Task: estimate the BEEF-vdW result for the (11-20) surface of Cd3Hg2Se5 (R3m) (8.6 Å film).
Answer: ionization potential 5.78 eV